Computed values

* amorphous InGaZnO4 of low density (4.75 g/cm³), O atom (bonded to 1 In, 1 Ga and 1 Zn at 1.82 to 2.05 Å), defect-free, quenched sample 3: LAK on r2SCAN geometries (remark: such values missed their lab check; a learned potential made the glass) ¹⁷O QCC (C_Q) 4.41 MHz